Calculated properties

We ran r²SCAN+rVV10 on BaLaAuTeSe2 [Cmcm] (remark: has imaginary modes) and found that its most imaginary phonon frequency is -23 cm-1, its highest phonon frequency is 181 cm-1 and its highest longitudinal phonon frequency at gamma is 181 cm-1.